Calculated properties

Q: What does transition-state theory on ωB97M-V//r2SCAN+rVV10 give for (cyclopentadienyl)trimethoxohafnium adsorbed on a full inhibitor layer of aniline (bound by aniline + OH* → C6H6N* + H2O; 4.2 per nm²), less one molecule per cell, on amorphous HfO2 with 6.7×10¹⁴ OH/cm² (supercell area of 1.19 nm²) (remark: not checked against measurements; it binds more strongly between the inhibitors; one patch of a glass that a learned potential made; rates may be too high at low temperature; with estimated vibrations)?
A: The Arrhenius parameter Ea of molecular desorption at 250 °C is 1.02 eV, the log10 of the molecular desorption rate constant in s⁻¹ at 150 °C is 6.1, the log10 of the molecular desorption rate constant in s⁻¹ at 250 °C is 8.5 and the log10 of the molecular desorption rate constant in s⁻¹ at 350 °C is 10.1.